Calculations on H_i near the a-HfO₂/a-In₃GaZn₂O₈ interface (6.2 Å from interface 2 in a-HfO₂, bonded to 1 O for q = +1 and to 3 Hf for q = -1) with hybrid DFT (HSE06) (remark: one site in one model; a metastable level; the H stays a proton, with its electrons on the stack's own atoms; a charge may be bound only by the small cell; this method missed its lab check; includes rebonding) yield an E − E_V of amorphous In₃GaZn₂O₈ for the vertical -1 → 0 transition of 0.28 eV, a Franck-Condon shift in the final state of the -1 → 0 charge transition of 1.58 eV and a mass-weighted atomic displacement on charge capture or emission, ΔQ (0/-1) of 7.9 amu^½ Å.